Calculated properties

formula, symmetry, system, theory, remark, result
Cu3OPSe3, #8, -, PBEsol, doubtful: the gap is so narrow that the bands may be inverted, harmonic mean of the directional hole effective masses 0.556 m_e
Ag2Se2SiTe2Zn, #5, +2% uniaxial strain along [100], r2SCAN, -, m_e* 0.11 m_e